With CCSD(T)//ωB97X-D3(BJ), we obtain for ion-pair production in the gas phase (e + TiClBr → TiBr⁺ + Cl⁻ + e) (remark: not checked against measurements) a thermochemical threshold at 0 K of 8.61 eV.
With r²SCAN+rVV10, we obtain for a parallel-aligned WSe2 bilayer with the top layer shifted halfway from AbA BcB to AbA CaC stacking (sites lettered from the bottom, anions in capitals, in an applied vertical field D/ε0, positive upward, atoms held fixed) (remark: not checked against measurements) a relative stacking energy at -2 V/nm (AbA BcB at the same field set to zero) of 14.84 meV per unit cell, a relative stacking energy at -1 V/nm (AbA BcB at the same field set to zero) of 14.60 meV per unit cell, a relative stacking energy at -0.4 V/nm (AbA BcB at the same field set to zero) of 14.46 meV per unit cell, a relative stacking energy at 0 V/nm (AbA BcB at the same field set to zero) of 14.36 meV per unit cell, a relative stacking energy at 0.4 V/nm (AbA BcB at the same field set to zero) of 14.26 meV per unit cell and a relative stacking energy at 1 V/nm (AbA BcB at the same field set to zero) of 14.10 meV per unit cell.
Calculations on an isolated pair of neutral Rb and Re atoms (lowest electronic state found, head-on collision, by centre-of-mass energy) with scalar-relativistic PBE0 (remark: not checked against measurements; lacks spin-orbit coupling, which matters here) yield a distance of closest approach at 1 eV of 2.387 Å, a distance of closest approach at 3 eV of 2.080 Å, a distance of closest approach at 10 eV of 1.742 Å, a distance of closest approach at 30 eV of 1.478 Å and a distance of closest approach at 100 eV of 1.186 Å.
With LAK on r²SCAN geometries, we obtain for an O atom (bonded to 3 In and 1 Zn at 2.00 to 2.24 Å) in amorphous In-Ga-Zn oxide (In:Ga:Zn = 5:1:6) (defect-free, quenched sample 1) (remark: such values missed their lab check; a learned potential made the glass) a ¹⁷O QCC (C_Q) of -1.94 MHz.
With r²SCAN+rVV10, we obtain for the etch step (*N)SiF3 + HF(g) + H2O(g) → *NH + H2O(g) + SiF4(g) (HF breaking the last Si-N back bond, with H2O as the proton's relay; once the site has reacted with 2 HF; the site also has a dative bond to *NH2) on amorphous Si3N4 with NH2 and NH surface densities of 4.3 and 4.3 nm⁻² (at the Si that starts bonded to F at 1.61, F at 1.61, F at 1.63, N at 1.72 and N at 2.15 Å, whose 1.72 Å bond breaks, 1.16 nm² cell) (remark: not checked against measurements; one patch of a glass that a learned potential made; one site of one small amorphous model; the surface is metastable, as it has a lower form) a combined adsorption energy E_ads of both molecules in the pre-reaction complex (negative if favourable) of -1.17 eV.
Calculations on magnesium at the Σ3 (112)[1-10] symmetric tilt grain boundary in fcc rhodium (substituting for Rh 1.4 Å from the boundary plane, one solute atom per 0.71 nm²) with DFT-r2SCAN (remark: this method missed its lab check) yield an E_seg relative to a substitutional site in bulk Rh (negative if bound) of 0.02 eV.
With r²SCAN+rVV10, we obtain for the reaction Si-H + HF → Si-F + H2 of one molecule with one Si-H bond in amorphous SiN:H containing 20 at.% hydrogen (modeled as Si44N62H26) (at one 1.47 Å bond picked as typical, with the attacked Si bonded to H at 1.47, N at 1.72, N at 1.75 and N at 1.85 Å, and the leaving H to 1 Si, at the transition state) (remark: the glass is a bond-switching model) a net atomic charge on the attacked Si (Bader) of 3.01 e, a Bader effective charge of the departing H atom of -0.54 e, an AIM charge on the fluorine atom from the reactant molecule of -0.77 e and an AIM charge on the hydrogen atom being transferred of 0.51 e.
With DFT-r2SCAN, we obtain for an SnS-type monolayer of SnSe (at +1% biaxial strain, in a form with the cell's two metals shifted opposite ways, on the polar form's lattice) (remark: not checked against measurements) an energy difference ΔE relative to the polar phase of 93.55 meV per 4-atom cell.
With TASK, we obtain for interstitial H near the interface of amorphous HfO2 on amorphous InGaZn4O7 (1.1 Å into the amorphous HfO2 from interface 1, bonded to 1 O at charge +1, bonded to 1 Hf + 1 Zn at charge -1) (remark: one site in one model; shallow levels aren't counted) a thermodynamically stable charge state for all Fermi levels in the gap of amorphous InGaZn4O7 of 1 e.
Calculations on HfO2:Ca (Pca2₁, 3.12% cation-site substitution, 1.56% of O sites vacant for charge balance) ((001) film at 0% biaxial strain, one quasi-random Hf31CaO63 cell, uniform polarization reversal with the polar and spacer layers swapping roles) with r²SCAN+rVV10 (remark: not checked against measurements) yield an end-point energy difference of the switching path (final minus initial) at fixed dopant arrangement of 17.8 meV per formula unit and a half of the polarisation reversal 2P_s along the c-axis of 50.4 μC/cm².
Calculations on ZrO2 in the antipolar Pbca phase with Y substituting on 6.25% of cation sites and O-site vacancies on 1.56% (compensating) plus 3.12% (uncompensated) of O sites (stress-free, one quasi-random Zr30Y2O61 cell) with r²SCAN+rVV10 yield an average AIM (Bader) charge of Y of 2.19 e, an average AIM (Bader) charge of Zr of 2.61 e and an average AIM (Bader) charge of O of -1.35 e.
Calculations on Si(CH3)2(OC(CH3)(CHC(CH3)(O)))* on Ru(0001) with RPBE//rev-vdW-DF2 (remark: the same calculation in rev-vdW-DF2 missed its lab check) yield a formation energy ΔEf with respect to gaseous CH4, H2O, SiH4 and H2 of 6.41 eV.
Calculations on cubic Mo (molybdenum) (space group Im-3m) (in shear on (110) along [1-10], other stresses relaxed) with DFT-r2SCAN yield a τ_true at shear strain γ = 1.4% of 2.27 GPa, a τ_true at shear strain γ = 3.5% of 5.72 GPa, a τ_true at shear strain γ = 7% of 11.2 GPa, a τ_true at shear strain γ = 10.5% of 15.8 GPa, a τ_true at shear strain γ = 14% of 18.8 GPa and a τ_true at shear strain γ = 15.8% of 19.3 GPa.
With rev-vdW-DF2, we obtain for an ordered monolayer of the carboxylic acid C5H10O2 (R-COOH → RCOO* + H*, R = butyl, H* on a surface anion) on bare m-HfO2(001) surface (3.79 molecules per nm², 1 per cell) (remark: this kind of calculation missed its lab check; includes a rearrangement of the surface) a monolayer thickness d between the uppermost atoms of the uncoated substrate and of the molecules, neglecting H of 4.5 Å.
With RPBE//r²SCAN+rVV10, we obtain for the etch step (*Si)GeH2(OH) → *SiH + GeH(OH)(g) (GeH(OH) leaving) on hydrogen-terminated silicon (111) with one Si-H bond per top-layer atom (1.15 nm² cell) (remark: not checked against measurements) a reaction energy (to the adsorbed products, before desorption) of 0.97 eV.
Calculations on the first transition state in the aqueous cleavage of the Si-O bond of Si(OH)3-OB(OH)2 (a cluster model of borosilicate glass) by water (helped by H3PO4) (3 further explicit waters, etchant at 1 mol/L, associative path; at this point: Si-O forms) with B3LYP-D4/C-PCM yield a distance between the central Si and the leaving O of 1.676 Å, a magnitude of the unstable-mode frequency of 152 cm-1, a bond-forming Si–O distance of 2.279 Å and an entering group–reaction centre–leaving group angle of 177 degrees.
Calculations on a Ga atom (with a share of the trapped electrons; neighbours O at 1.86, 1.87 and 2.00 Å; nearest metal In at 2.77 Å; 1.63 Å from the defect) at an O vacancy (charge 0; the missing O was bonded to 1 In and 1 Ga; nearest metals In at 1.6 Å, Ga at 1.6 Å, In at 3.2 Å, Zn at 3.6 Å and Ga at 3.8 Å) in low-density amorphous InGaZnO4 (4.75 g/cm³) with DFT-r2SCAN (remark: a learned potential made the glass) yield a Δns in the atomic sphere relative to the same atom without the defect of 0.07.
Calculations on an In atom (bonded to 5 O at 2.13 to 2.24 Å) in amorphous In-Ga oxide (In:Ga = 3:1) (defect-free, quenched sample 4) with HSE06 on r²SCAN geometries (remark: such values missed their lab check, which had only other elements; a learned potential made the glass) yield a QCC C_Q for In-115 of 223 MHz.
With r²SCAN+rVV10, we obtain for one Ne atom on free-standing graphene with a six-atom hole (one ring) whose 6 rim atoms each carry one H (at the transition state for passing through) a substrate deformation energy of 0.20 eV and a total spin magnetic moment of 0.00 μ_B.
With transition-state theory on optB88-vdW//r²SCAN+rVV10, we obtain for tetrakis(dimethylamido)hafnium adsorbed on a full inhibitor layer of butanoic acid (bound by nPrCOOH → C4H7O* + O* + ½ H2; 4.0 per nm²), less one molecule per cell, on bare W(110) (1.48 nm² cell) (remark: not checked against measurements; with estimated vibrations) an Arrhenius E_des for intact molecular desorption at 250 °C of 1.41 eV, a log10[k_des,mol (s⁻¹)] at 150 °C of 2.3, a log10[k_des,mol (s⁻¹)] at 250 °C of 5.5 and a log10[k_des,mol (s⁻¹)] at 350 °C of 7.7.
With harmonic transition-state theory on rev-vdW-DF2, we obtain for CH3CH2CH* ⟶ CH3CH2C* + H* at the Si-terminated (011) facet of PtSi (lattice constants b < a < c) (remark: this method missed its lab check on barriers) a lg(k_fwd/s⁻¹) at 200 °C of -2.1, a lg(k_fwd/s⁻¹) at 300 °C of 0.6 and a lg(k_fwd/s⁻¹) at 400 °C of 2.5.
Calculations on F on C's site next to a vacancy of C in 4H-SiC (space group P63mc) (4H polytype, charge -1, on the C site with 4 Si at 1.89 Å) with DFT-r2SCAN (remark: such values missed their lab check; the frozen core may make Si's shifts 10 to 20% too large) yield a Si 2p EB(defective) − EB(pristine) in the initial-state picture for an atom 1.0 Å from the defect centre of -0.85 eV, a Si 2p EB(defective) − EB(pristine) in the initial-state picture for an atom 2.5 Å from the defect centre of -0.22 eV, an average initial-state Si 2p core-level shift (CLS, binding-energy scale) from pristine bulk for 2 atoms in the shell 2.6 Å from the defect center, lower in value of the shell's 2 environments of -0.79 eV, a Si 2p BE shift vs. defect-free bulk in the initial-state approximation (single atom 2.6 Å from the defect centre, higher-valued of 2 environments at this distance) of -0.34 eV, a Si 2p EB(defective) − EB(pristine) in the initial-state picture for an atom 3.1 Å from the defect centre of -0.57 eV and a Si 2p EB(defective) − EB(pristine) in the initial-state picture for an atom 3.2 Å from the defect centre of -0.27 eV.
Calculations on a C atom (bonded to 3 H and C) of intact adsorbed AlH3(NEtMe2) on α-cristobalite SiO2(101) slab with single (Q3) silanols at a coverage of 4.9 nm⁻² (coverage 0.61 per nm²) with HSE06 ΔSCF on r²SCAN+rVV10 geometries (remark: not checked against measurements) yield a core-level C 1s binding-energy shift (relative to C bonded to 3 H and C in gaseous AlH3(NEtMe2)) of -0.61 eV.
Calculations on CCH2CH2CCCH2CHC* dissociation to CCH2CH2CCCHCHC* + H* at the (111) surface of iridium with harmonic transition-state theory on optB88-vdW//rev-vdW-DF2 (remark: the same calculation in rev-vdW-DF2 missed its lab check on barriers) yield a lg(k_fwd/s⁻¹) at 200 °C of 3.3, a lg(k_fwd/s⁻¹) at 300 °C of 5.1, a lg(k_fwd/s⁻¹) at 400 °C of 6.4 and a log10 of the reverse rate constant in s⁻¹ at 300 °C, per site at unit coverages of 3.6.